DFT results

Formula	Method	Remark	Reaction energy with each species adsorbed separately [eV]
MoOI2(ads) → MoI2(ads) + O(ads) on hexagonal MoSi2(10-11) (Si termination)	RPBE//rev-vdW-DF2	this method puts whole depositions too far uphill	-0.01